DFT results

r2SCAN + a Boltzmann size-effect model run on tetragonal SrAg2Si2 (I4/mmm), (001) single crystal, in-plane transport perpendicular to [100], fully diffuse surface scattering (p = 0) (remark: not checked against measurements; its bulk resistivity comes from a calculation that missed its lab check) finished: ρ_film (5 nm, 295 K) = 25.9 micro-ohm cm, ρ_film (10 nm, 295 K) = 19.6 micro-ohm cm, ρ_film (20 nm, 295 K) = 15.9 micro-ohm cm
CCSD(T)//ωB97X-D3(BJ) run on gas-phase electron-impact dissociative ionization e + MoO2ClI → MoOClI⁺ + O + 2e (remark: not checked against measurements; some of this molecule's thresholds have a large triples correction) finished: thermochemical threshold Eth(0 K) = 14.97 eV
RPBE run on the Σ9 (221)[1-10] symmetric tilt grain boundary in CsCl-type NiAl, pulled along its normal at 0 K with the lateral lattice held, 56-site bicrystal 4.0 Å across at its narrowest with boundaries 14 Å apart, 450 eV cutoff (remark: not checked against measurements; a lower structure of the boundary may exist; usually a few % past an instability) finished: maximum normal stress in a first-principles tensile test = 18.5 GPa
optB88-vdW//rev-vdW-DF2 run on reaction Ni(iPr-amd)2* → Ni(CH3CH(CH3)NC(CH2)NCH(CH3)CH3)(iPr-amd)* + H* on Ni/Si-terminated NiSi(111) precovered with 2.6 Si per nm², 1.54 nm² cell, iPr-amd: N,N'-diisopropylacetamidinate (remark: the same calculation in rev-vdW-DF2 missed its lab check on clean surfaces' barriers; the surface itself rearranges; the layer rearranges into a higher form than its reference, and a lower one may exist) finished: activation energy (Ea) relative to the adsorbed reactant state = 2.45 eV
PBE0-D3(BJ) on r2SCAN+rVV10 geometries run on a-SiO2 with a low mass density, one He atom (remark: not checked against measurements; the glass is a bond-switching model) finished: E_sol (most stable site, vs. free gas, < 0 if bound, median of 5 cells) = -0.05 eV
PBE0-D3(BJ) run on gaseous Hf(NCO)(NMe2)3 finished: total dipole moment = 4.02 D, ε_HOMO = -6.43 eV, calculated frontier orbital energy gap = 6.02 eV, zero-point vibrational energy = 675.3 kJ mol⁻¹, S°_298 = 597 J/(mol K), harmonic frequency of the mode with the highest IR intensity = 2342 cm-1
r2SCAN-D4//ωB97X-D3(BJ) run on post-reactive complex in the gas-phase abstraction reaction of MoCl5 with SiCl3 to give MoCl4 and SiCl4, spin multiplicity 3 (remark: not checked against measurements) finished: H_rel (298 K, separated reactants as zero) = -244.3 kJ mol⁻¹
rev-vdW-DF2//r2SCAN+rVV10 run on amorphous HfO2 with 6.7 OH per 100 Å² of surface, reaction APTES → Si(OEt)2(C3H8N)* + OEt* (with further changes of bonds; APTES = (3-aminopropyl)triethoxysilane), surface cell area 1.19 nm² (remark: not checked against measurements; one patch of a glass that a learned potential made; other bonds change too) finished: reaction energy from the separated reactants to the adsorbed products = -2.19 eV